Formula; System; Method; Remark; Zero-field splitting D (spin-spin part only) [MHz]; Size of the zero-field splitting E (spin-spin part only) [MHz]
4H-CSi; Si vacancy adjacent to a substitutional P impurity at the Si site, 4H polytype, charge -1, spin 1, on the hexagonal site of Si and the quasi-cubic site of Si, about Cs symmetry; PBEsol on HSE06 geometries; "such values missed their lab check; not corrected for spin contamination"; 1682; 267